| Formula | System | Functional | Remark | Core-level O 1s binding energy (from the vacuum level of the adsorbate-free surface, calibrated to one measured line) [eV] | Core-level O 1s binding-energy shift (relative to the substrate's own line) [eV] |
|---|---|---|---|---|---|
| monoclinic HfO<sub>2</sub>(-111) hydroxylated to 2.3 bridged and 2.3 terminal OH groups/nm² | surface O atom (bonded to H and Hf, and to Hf of the adsorbate; accepting an H bond from O; 0.1 Å above the adsorbate-free surface's top heavy atom) beside intact adsorbed Hf(OiPr)4, surface coverage 0.57 nm⁻² | PBEsol ΔSCF on r²SCAN+rVV10 geometries | its lab check passed, but had no case like this | 536.75 | 1.41 |